Within r2SCAN + transition-state theory, interstitial hydrogen in amorphous indium germanium oxide (In:Ge = 5:1) (sample mean) (remark: a learned potential made the glass; the activation energy is too high, to judge by measurements on In-Ga-Zn oxides) is found to have a log10 of the defect diffusion coefficient in cm²/s at 100 °C, with the Fermi level at the CBM and trapping at charge -1 of -16.9, a log10 of the defect diffusion coefficient in cm²/s at 200 °C, with the Fermi level at the CBM and trapping at charge -1 of -13.8, a log10 of the defect diffusion coefficient in cm²/s at 300 °C, with the Fermi level at the CBM and trapping at charge -1 of -11.7 and a log10 of the defect diffusion coefficient in cm²/s at 400 °C, with the Fermi level at the CBM and trapping at charge -1 of -10.3.
Within HSE06 + transition-state theory with r2SCAN prefactors, H_i defect in amorphous In-Ga-Zn oxide, cation ratio In:Ga:Zn = 1:2:1 (sample mean) (remark: a learned potential made the glass; the activation energy is too high, to judge by measurements) is found to have a log10 of the defect diffusion coefficient in cm²/s at 100 °C, with the Fermi level at the CBM and trapping at charge -1 of -17.9, a log10 of the defect diffusion coefficient in cm²/s at 200 °C, with the Fermi level at the CBM and trapping at charge -1 of -14.4, a log10 of the defect diffusion coefficient in cm²/s at 300 °C, with the Fermi level at the CBM and trapping at charge -1 of -12.2 and a log10 of the defect diffusion coefficient in cm²/s at 400 °C, with the Fermi level at the CBM and trapping at charge -1 of -10.6.
interstitial H in amorphous InGaZnO4 (cooled at 3 K/ps) (168-atom sample no. 2) was studied in HISS + transition-state theory with r2SCAN prefactors (remark: a learned potential made the glass; the activation energy is too high, to judge by measurements), where its log10 of the defect diffusivity in cm²/s, charge +1, 100 °C equals -19.6, its log10 of the defect diffusivity in cm²/s, charge +1, 200 °C equals -15.6, its log10 of the defect diffusivity in cm²/s, charge +1, 300 °C equals -13.1 and its log10 of the defect diffusivity in cm²/s, charge +1, 400 °C equals -11.3.
Within DD-PBE0 + transition-state theory with r2SCAN prefactors, interstitial hydrogen in amorphous gallium zinc oxide (Ga:Zn = 1:2) (N = 156 atoms, sample 3) (remark: a learned potential made the glass; the activation energy is too high, to judge by measurements) is found to have a log10 of the defect diffusivity in cm²/s, charge +1, 100 °C of -19.2 and a log10 of the defect diffusivity in cm²/s, charge +1, 200 °C of -15.4.
oxygen vacancy in amorphous indium–gallium–zinc oxide (In:Ga:Zn atomic ratio 1:3:6) (N = 154 atoms, sample 8) was studied in HISS + transition-state theory with r2SCAN prefactors (remark: a learned potential made the glass; not checked against measurements), where its log10 of the defect diffusion coefficient in cm²/s at 100 °C, with the Fermi level at the CBM and trapping at charge 0 equals -24.7, its log10 of the defect diffusion coefficient in cm²/s at 200 °C, with the Fermi level at the CBM and trapping at charge 0 equals -19.7, its log10 of the defect diffusion coefficient in cm²/s at 300 °C, with the Fermi level at the CBM and trapping at charge 0 equals -16.5 and its log10 of the defect diffusion coefficient in cm²/s at 400 °C, with the Fermi level at the CBM and trapping at charge 0 equals -14.2.
oxygen vacancy in amorphous Ga–Zn–O (Ga:Zn = 1:1) (N = 162 atoms, sample 4) was studied in DD-PBE0 + transition-state theory with r2SCAN prefactors (remark: a learned potential made the glass; not checked against measurements; corrected for the glass's own relaxation), where its log10 of the defect diffusivity in cm²/s, charge +2, 100 °C equals -26.7.
H_i defect in amorphous In-Si-Zn oxide, cation ratio In:Si:Zn = 3:1:2 (N = 145 atoms, sample 3) was studied in HSE06 + transition-state theory with r2SCAN prefactors (remark: a learned potential made the glass; the activation energy is too high, to judge by measurements on In-Ga-Zn oxides), where its log10 of the defect diffusivity in cm²/s, charge +1, 100 °C equals -17.1, its log10 of the defect diffusivity in cm²/s, charge +1, 200 °C equals -13.9, its log10 of the defect diffusivity in cm²/s, charge +1, 300 °C equals -11.8 and its log10 of the defect diffusivity in cm²/s, charge +1, 400 °C equals -10.3.